{"formula": "CaNi2(VO)2(PO4)4", "sg": "Pmc21", "xc": "r²SCAN+U", "total magnetic moment per atom [μ_B/atom]": 0.15}
{"formula": "TiCl3", "sg": "P-1", "xc": "r²SCAN+U+rVV10", "total magnetic moment per atom [μ_B/atom]": 0.00}
{"formula": "Sr6Rh2Sn", "sg": "Immm", "xc": "r2SCAN", "total magnetic moment per atom [μ_B/atom]": 0.13}
{"formula": "CrFePd14", "sg": "P4/mmm", "xc": "r2SCAN", "total magnetic moment per atom [μ_B/atom]": 0.21}
{"formula": "Ba3FeNb2O9", "sg": "C2/m", "xc": "r²SCAN+U", "total magnetic moment per atom [μ_B/atom]": 0.00}
{"formula": "Fe3Rh2", "sg": "P4/mmm", "xc": "r2SCAN", "total magnetic moment per atom [μ_B/atom]": 2.29, "experimental value": "Fe0.6Rh0.4 (alloy): saturation moment per atom 2.26 μB (0 K)"}
{"formula": "ZrFeRh4Zn2", "sg": "P4/mmm", "xc": "r2SCAN", "total magnetic moment per atom [μ_B/atom]": 0.54}
{"formula": "TiVRu", "sg": "P3m1", "xc": "r2SCAN", "total magnetic moment per atom [μ_B/atom]": 0.00}
{"formula": "Mn6SbO12", "sg": "R-3", "xc": "r²SCAN+U", "total magnetic moment per atom [μ_B/atom]": 1.21}
{"formula": "YSc6Zr3", "sg": "P21/m", "xc": "r2SCAN", "total magnetic moment per atom [μ_B/atom]": 0.00}
{"formula": "CsPuCl14", "sg": "C2", "xc": "r²SCAN+rVV10", "total magnetic moment per atom [μ_B/atom]": 0.17}
{"formula": "CrMnRh6", "sg": "P-6m2", "xc": "r2SCAN", "total magnetic moment per atom [μ_B/atom]": 0.00}
{"formula": "Na3FeF6", "sg": "P21/c", "xc": "r²SCAN+U", "total magnetic moment per atom [μ_B/atom]": 0.00}
{"formula": "Mn3Co3Ga2", "sg": "Pmmm", "xc": "r2SCAN", "total magnetic moment per atom [μ_B/atom]": 1.92}
{"formula": "YbMn2", "sg": "Ama2", "xc": "r2SCAN", "total magnetic moment per atom [μ_B/atom]": 0.00}
{"formula": "Tl3Bi2NpTe6", "sg": "C2/m", "xc": "r²SCAN+rVV10", "total magnetic moment per atom [μ_B/atom]": 0.00}
{"formula": "NiCoFeO4", "sg": "Imma", "xc": "r²SCAN+U", "total magnetic moment per atom [μ_B/atom]": 0.43}
{"formula": "Y6FeI10", "sg": "P-1", "xc": "r²SCAN+rVV10", "total magnetic moment per atom [μ_B/atom]": 0.12}
{"formula": "HfFeRhAl", "sg": "F-43m", "xc": "r2SCAN", "total magnetic moment per atom [μ_B/atom]": 0.00}
{"formula": "ordered Cs0.5Li0.5PuF4", "sg": "P2/m", "xc": "r2SCAN", "total magnetic moment per atom [μ_B/atom]": 0.83}
{"formula": "Cs3LiPu2Se6", "sg": "C2/m", "xc": "r²SCAN+rVV10", "total magnetic moment per atom [μ_B/atom]": 0.67}
{"formula": "BaPtBi", "sg": "P-6m2", "xc": "r²SCAN+rVV10", "total magnetic moment per atom [μ_B/atom]": 0.03}
{"formula": "UTe2Cl2", "sg": "C2/m", "xc": "r²SCAN+rVV10", "total magnetic moment per atom [μ_B/atom]": 0.00}
{"formula": "CsNiPuS3", "sg": "Cmcm", "xc": "r²SCAN+rVV10", "total magnetic moment per atom [μ_B/atom]": 0.50}